The (001) face of triclinic V2Se3 [#2] (7.8 Å film) was studied in DFT (r2SCAN) (remark: not the ground state), where its electron affinity χ equals 5.19 eV.